Formula & Space group & Case & Method & Remark & Result \\
\hline
Ca2Pd2Ga & C2/c & r2SCAN structure, axes b < c < a & LAK + Boltzmann transport with a constant relaxation time & the same calculation in r2SCAN missed its lab check on Hall coefficients for a constant mean free path; the mean Hall coefficient's sign depends on the scattering that is assumed; so anisotropic that a polycrystal's value can lie far from the mean & ordinary Hall coefficient R$_0$ in the weak-field limit at 295 K, averaged over directions (negative for electron-like carriers) -1.35 ×10⁻¹⁰ m³/C \\
4H-SiC & P6$_3$mc, no. 186 & native silicon interstitial, 4H polytype, charge -1, spin 1/2, about C1 symmetry, nucleus: Si with 2 C at 1.79 to 1.85 Å and 3 Si at 2.04 to 2.48 Å, part of the defect and with the most spin & DFT-HSE06 & this charge is never the stable one & Voronoi spin population of the atom 0.390 electrons; atomic s spin population ρ$_s$ (PAW sphere) 0.025 electrons; l = 1 component of the spin population in the atom's PAW sphere 0.167 electrons; d-orbital spin population in the atom's PAW sphere 0.009 electrons \\
clean W(110) & - & reaction MoCl5 → MoCl5* (between the inhibitors) at a full inhibitor layer of hexanethiol (bound by HexSH → C6H13S* + ½ H2; 6.1 per nm²), less one molecule per cell,, 1.48 nm² surface unit cell & optB88-vdW//r2SCAN+rVV10 & not checked against measurements; the inhibitors move aside, over an unknown barrier; the reference layer relaxed to a lower form; the top may be a constrained point on the way into the layer & E$_{TS}$ − E(separated reactants) -0.44 eV \\
CH$_2$CHC(C)O* + O* -> CHCHC(C)O* + OH* on Mo (321) & - & - & optB88-vdW//rev-vdW-DF2 & not checked against measurements & ΔE of reaction with adsorbates at infinite separation 0.31 eV \\
fluorinated wurtzite ZnO(10-10), with 11.9 F per nm² & - & surface Zn atom (bonded to 2 F and O, and to Cl of the adsorbate; 1.4 Å below the adsorbate-free surface's top heavy atom) beside reacted HfCl4 (split into Cl3Hf (on F, O and Zn) and Cl (on Zn)), areal coverage of 0.75 per square nanometer & r2SCAN ΔSCF on r2SCAN+rVV10 geometries & its lab check passed, but had no case like this; the surface is metastable, as it has a lower form; its calibration, in a metal, may not carry over; other products may be lower & Zn 2p3/2 core ionization energy (relative to the vacuum level of the surface with no adsorbate, calibrated using one experimental peak) 1029.13 eV \\
monoclinic Ga$_2$O$_3$ & - & nickel replacing gallium, minimum-energy configuration at every charge state & DFT-HSE06 & not checked against measurements & (1+/0) thermodynamic transition level above the valence band edge 1.03 eV; pressure coefficient of the energy separation from the VBM up to the (+1/0) level 18 meV/GPa; pressure coefficient of E$_C$ − ε(+1/0) 28 meV/GPa \\
amorphous In-Ga-Zn oxide (In:Ga:Zn = 4:1:1) & - & O atom (neighbours In at 2.07 Å (which has 5 O), In at 2.10 Å (5 O), In at 2.12 Å (4 O), In at 2.53 Å (6 O); 2.79 Å from the defect) at an O vacancy holding two H (charge 0; as two H on metals; the missing O was bonded to 4 In; nearest metals In at 2.2 Å, In at 2.2 Å, In at 2.2 Å, In at 2.3 Å and In at 3.7 Å) & HSE06 on r2SCAN geometries & such values missed their lab check; a learned potential made the glass; includes a lasting rearrangement of the glass & C_Q (e²qQ/h) of ¹⁷O 2.90 MHz; EFG asymmetry parameter η 0.64 \\
gas-phase oxidative addition of H$_2$O to IrH(CO)$_3$ to form IrH$_2$(OH)(CO)$_3$ & - & - & ωB97X-D3(BJ) & - & activation entropy ΔS‡ at 298 K and 1 bar for the singlet pathway from isolated reactants -145.2 J/(mol K); zero-point vibrational energy contribution to the enthalpy of activation from separated reactants along the singlet path -0.9 kJ mol⁻¹ \\